Computed values

crystal, case, method, Zn–Cl separation for the bond created by the reaction [Å], Mayer bond order of the Zn–Cl bond formed in the reaction
complex of Hf(C₂H₅)₂Cl₂ with Zn(C₂H₅)Cl formed when Hf(C₂H₅)Cl₃ and Zn(C₂H₅)₂ exchange ligands in the gas phase, spin multiplicity 1, ωB97X-D3(BJ), 2.30, 0.56